HfZrO4 (hafnium zirconium oxide) (Pc), +2.4% uniaxial strain along [010] by SCAN -> hole mass (harmonic mean over directions) 2.215 m_e
SnGe2Te3 (P4/mmm), at 8 GPa by DFT-r2SCAN -> lattice constant a 4.149 Å, lattice constant c 17.58 Å, density 7.099 g/cm³, mean distance to the nearest neighbour 2.892 Å, shortest distance from Sn to its first shell of neighbours 2.934 Å, longest distance from Sn to its first shell of neighbours 2.983 Å
GaInAlN3 (P3m1) by PET-OMat-S (machine-learned potential) -> shear modulus (Hill average) 120.2 GPa, Young's modulus (Hill average) 298.7 GPa, elastic constant C11 397.2 GPa, elastic constant C12 120.8 GPa, elastic constant C13 65.83 GPa, elastic constant C33 440.5 GPa
Y3Sc2AlN6 (yttrium scandium aluminum nitride) (P3m1) by DFT-PBE -> volume 12.6 Å³ per atom
Ni3HgC (Pm-3m) by PW91 -> density of states within about 0.2 eV of the Fermi level 0.801 states/eV per atom
BaTiGe (barium titanium germanide) (P4/nmm) by DFT-PBE -> volume 32.3 Å³ per atom
LaScSb2O6 (R3m) by SevenNet-0+D3(BJ) (machine-learned potential) -> shear modulus (Hill average) 13.05 GPa, Young's modulus (Hill average) 36.50 GPa, Poisson's ratio (Hill average) 0.398, longitudinal speed of sound in a polycrystal 3.986 km/s, transverse speed of sound in a polycrystal 1.640 km/s, elastic Debye temperature 211.2 K
V2AgB2 (Cmcm) by DFT-PBE -> formation energy -0.22 eV per atom